According to DFT (LDA), YCoO3 (R-3c, rhombohedral) (remark: doubtful) has a calculated bandgap of 0.32 eV.
According to DFT-PBE, SrZrAg2Ga2 (Imm2, orthorhombic) has a calculated bandgap of 0.00 eV.